DFT results

## O segregated at the Σ3 (111)[1-10] symmetric tilt grain boundary in fcc Al, substitutional at an Al site 1.7 Å from the GB plane, one solute per 0.83 nm²
r2SCAN results
remark: this method missed its lab check; the solute relaxes over 1 Å off that site
ΔE_seg from a bulk Al interstitial site (negative = attractive): 0.53 eV